wurtzite AlN (P6<sub>3</sub>mc), Y<sub>Al</sub>–Sc<sub>Al</sub>, charge -1, spin 1/2, about C1 symmetry, nucleus: Al with 4 N at 1.85 to 1.90 Å, 3.16 Å from the atom with the most spin by HSE (remark: the isotropic part lacks core polarization) → isotropic component of the aluminum-27 hyperfine interaction 24.8 MHz, ²⁷Al dipolar hyperfine coupling b (A<sub>∥</sub> = a<sub>iso</sub> + 2b) 0.93 MHz